When W5Nb3 (space group Im-3m, cubic) is calculated with r2SCAN (remark: without LO-TO splitting), the top zone-centre optical mode is 263 cm⁻¹.